Calculated properties

Task: estimate the ωB97M-V/SMD//B3LYP-D4 with no outer waters result for the [Mn(NH3)6]2+ cation in aqueous media (total spin 5/2 in an octahedral environment).
Answer: Wiberg bond order from Mn to ammonia 0.17